DFT results

We ran r2SCAN+rVV10 on a surface Ru atom (bonded to 9 Ru, and to 2 C of the adsorbate; 1.2 Å below the adsorbate-free surface's top heavy atom) beside the adsorbed product of the step RuCp2 → C10H9Ru* + H* (RuCp2 dissociates at a C-H bond of a ring) on O-precovered Ru(0001) (0.25 ML, hcp sites, 2×2) (coverage = 0.99/nm2) (remark: the product may have lower forms) and found that its smallest bonded Ru–Ru distance is 2.57 Å, its longest Ru–Ru bond is 2.73 Å, its shortest Ru–C bond length to the adsorbate is 2.49 Å and its longest surface–adsorbate Ru–C bond is 2.56 Å.